Simulation summary

Crystal  Symmetry  Functional  Magnetic moment per atom [μB per atom]
SrHfF6  Fm-3m, No. 225  r²SCAN  0.00
silicon diphosphate  P63/mmc, No. 194  PBE  0.00
MgBe2Al2C3  P-3m1, No. 164  r²SCAN  0.00
Li2MgRuH6  P-31m, No. 162  r²SCAN  0.00
Cs2BeSn4  F-43m  r²SCAN  0.00
CuHgO2  P21/c, No. 14  r2SCAN+rVV10  0.00
Ba2AgBSe4  I-42m  PBE  0.00
AgBa2O2Cl2  I4/mmm  r²SCAN  0.00